{"formula": "Si vacancy near the SiO2/4H-SiC(0001) and (000-1) interfaces", "case": "interface 2: SiO2 on C-face 4H-SiC(000-1), depth in SiC: 3.8 Å, nearest neighbors of site: 4 C", "xc": "HSE06 hybrid DFT", "remark": "one site in one model; this method missed its lab check", "C-13 Fermi contact hyperfine constant A_iso of the most spin-polarized atom, charge state -2 [MHz]": 67.8}